DFT results

* Zn4CdTe5 in Imm2: GGA-PBEsol lowest zone-center optical phonon frequency (negative if imaginary) 35.72 cm^-1